Computed values

the study of adsorption in BEEF-vdW (on RPBE's structures) predicts that the (010) C1 O2 Ti3 surface [Fddd, No. 70] has a σ_BEEF-vdW(ΔE_ads(H)) of 0.15 eV, a σ_BEEF-vdW(ΔE_ads(N)) of 0.09 eV and a BEEF-vdW error estimate for the adsorption energy of hydrogen relative to that of nitrogen of 0.15 eV.
r2SCAN+rVV10 gives half-Heusler HfCoSb [F-43m, No. 216] a bulk modulus B0 of 157 GPa.
r2SCAN+rVV10 predicts that Ge11MoTe8Se4 [P3m1] has a maximum magnetic moment on an individual atom of 2.34 μ_B, a saturation magnetisation μ_0M_s of 0.08 T, an absolute spin polarisation at the Fermi level of 93 % and a magnetic energy difference ΔE = E_other − EFM (lowest-energy other order) of 22 meV per magnetic atom.
DFT-r2SCAN predicts that C1 Hf3 [R-3m, No. 166] has a theoretical density of 12.69 g/cm3, a decomposition energy (negative if stable) of 70 meV/atom, an atomization energy per atom of 7.19 eV atom⁻¹ and a Fermi-level density of states of 0.66 per eV per atom.
r2SCAN+rVV10 predicts that the (0001) Br2 C2 Mg1 S2 Tm4 surface [P-3m1, No. 164] (against: TiO2) (remark: 4f levels left out) has a semilocal ionization energy of 5.76 eV and an electron affinity (semilocal DFT) of 4.81 eV.
r2SCAN+U predicts that α-NaVO3 has a shear modulus of 21 GPa and a Young's modulus of elasticity of 52 GPa.
r2SCAN+rVV10 gives Ag1 Rb1 S2 Te1 U1 [Cmcm, No. 63] an E_form of -1.2 eV atom⁻¹.
DFT-r2SCAN predicts that O6 Os1 Ti2 [Pmma, No. 51] has an E_form of -2.5 eV atom⁻¹.